compound & space group & theory & result \\
\hline
MgZnGeO4 & P4122 & r2SCAN & volume per atom 10.2 Å^3/atom \\
Ga$_{4}$La$_{2}$Ni$_{3}$Rh & P$\bar{4}$m2 & r2SCAN & n(Rh 4d) per atom summed over filled states 8.4; E$_{F}$-referenced center of mass of the occupied Rh 4d partial DOS -2.71 eV; n(Ga 4s) per atom summed over filled states 1.2; E$_{F}$-referenced center of mass of the occupied Ga 4s partial DOS -6.63 eV; n(Ga 4p) per atom summed over filled states 2.2; E$_{F}$-referenced center of mass of the occupied Ga 4p partial DOS -2.81 eV \\